{"compound": "ordered MgS0.875Se0.125", "space_group": "No. 156", "system": "phosphorus substituting for sulfur (P_S) (site 3 of 7), P doping level: 4.76%", "method": "GGA-PBE", "calculated widest gap near the Fermi level [eV]": 2.718, "calculated gap between filled and empty levels [eV]": 0.000}
{"compound": "rocksalt NaBr", "expt.": "band gap = 7.5 eV (rock-salt, approximate)", "method": "HSE06@PBE", "calculated smallest direct gap [eV]": 5.338}
{"compound": "ordered Si0.5Ge0.25Sn0.25", "space_group": "No. 156", "system": "bismuth substituting for germanium (Bi_Ge), 1-in-9 replacement", "method": "GGA-PBE", "density of states within about 0.4 eV of the Fermi level [states/eV per atom]": 0.177}
{"compound": "ordered GaAs0.8Sb0.2", "space_group": "No. 8", "system": "(010) facet, t_film = 8.1 Å", "method": "PET-OMAD-S+D3(BJ) (machine-learned potential)", "surface energy [J/m²]": 0.88}
{"compound": "VO2", "space_group": "No. 62", "system": "neutral interstitial fluorine atom (F_i), 24 atoms/cell", "method": "GGA-PBEsol", "largest shift of a host atom [Å]": 0.953}
{"compound": "willemite-II Si3N4", "space_group": "No. 220", "system": "hafnium substituting for silicon (Hf_Si), 1-in-12 replacement", "expt.": "undoped Si3N4 (γ, spinel, Fd-3m): band gap = 5.05 eV (direct)", "method": "GFN1-xTB (tight binding)", "calculated widest gap near the Fermi level [eV]": 2.063, "calculated gap between filled and empty levels [eV]": 2.063}
{"compound": "tetragonal PbTiO3", "space_group": "No. 99", "expt.": "a = 3.903, c = 4.154 Å (tetragonal perovskite, 293 K)", "method": "GGA-PBEsol", "remark": "doubtful", "lattice constant c [Å]": 4.190}
{"compound": "PdTeSe", "space_group": "No. 156", "system": "(11-20) facet, t_film = 9.8 Å", "method": "GGA-PBE", "surface energy [J/m²]": 0.53}
{"compound": "TaNbC2", "space_group": "P-6m2", "method": "r2SCAN+SOC", "remark": "doubtful", "density of states within about 0.4 eV of the Fermi level [states/eV per atom]": 0.368}
{"compound": "TaRu3", "space_group": "No. 221", "system": "(111) facet, t_film = 4.5 Å", "method": "r²SCAN", "remark": "doubtful: it includes the strain energy of another functional's geometry", "surface energy [J/m²]": 2.43}
{"compound": "Cr2Se3", "space_group": "No. 148", "system": "neutral chromium-site vacancy (V_Cr) (site 3 of 3), 30-atom simulation cell, Se-rich chemical potentials", "method": "LDA", "remark": "doubtful: it includes the strain energy of another functional's geometry", "defect formation energy [eV]": 0.62}
{"compound": "Sc2Pt", "space_group": "Pnma", "system": "(001) surface, 8.3 Å film", "method": "GGA-PBE", "density of states within about 0.4 eV of the Fermi level [states/eV per atom]": 1.098}
{"compound": "ordered Hf2Al0.75Ga0.25", "space_group": "No. 89", "method": "SevenNet-l3i5 (machine-learned potential)", "transverse speed of sound in a polycrystal [km/s]": 1.787, "elastic Debye temperature [K]": 219.8}
{"compound": "CdSnO3", "space_group": "No. 12", "system": "(100) facet, t_film = 17.4 Å", "method": "HSE06@PBE", "electron affinity [eV]": 6.07}
{"compound": "ordered WS0.5Se1.5", "space_group": "No. 26", "system": "freestanding sheet, 1-layer", "method": "r2SCAN+D3(BJ)", "calculated smallest direct gap [eV]": 1.742}
{"compound": "Sn2Si4C5Ge", "space_group": "No. 6", "method": "PET-MAD-S 1.6 (machine-learned potential)", "volume [Å³ per atom]": 13.6}
{"compound": "chalcopyrite AgGaTe2", "expt.": "band gap = 1.32 eV (chalcopyrite, direct)", "method": "LDA", "remark": "doubtful: the gap is so narrow that the bands may be crossed or inverted", "calculated band gap [eV]": 0.13}
{"compound": "ordered W0.25Mo0.75", "space_group": "No. 71", "system": "(010) facet, t_film = 6.7 Å", "method": "r²SCAN", "density of states within about 0.2 eV of the Fermi level [states/eV per atom]": 0.877}
{"compound": "LaRuSi3", "space_group": "No. 107", "system": "(100) facet, t_film = 8.5 Å", "method": "rev-vdW-DF2", "work function [eV]": 4.21}
{"compound": "GdScO3", "space_group": "Pnma", "system": "(001) surface, 8.2 Å film", "method": "rigid-ion Morse (force field)", "surface energy [J/m²]": 1.45}
{"compound": "Bi2InSbS2Te4", "system": "zirconium substituting for bismuth (Zr_Bi) (site 2 of 2) in a sheet, 1-in-4 replacement", "method": "r²SCAN", "remark": "doubtful", "calculated widest gap near the Fermi level [eV]": 0.304, "calculated gap between filled and empty levels [eV]": 0.142}
{"compound": "Rb2MnTe2", "space_group": "No. 15", "system": "neutral interstitial hydrogen atom (H_i), vs. pure elements, 30 atoms/cell", "method": "PET-OMat-S (machine-learned potential)", "defect formation energy [eV]": 0.74}
{"compound": "Ga2Te2Se", "space_group": "No. 9", "method": "GGA-PBE", "hole mass (harmonic mean over directions) [m_e]": 0.367}
{"compound": "AgAlSb4O12", "space_group": "No. 10", "system": "neutral interstitial fluorine atom (F_i), 36 atoms/cell", "method": "GGA-PBE", "largest shift of a host atom [Å]": 0.779}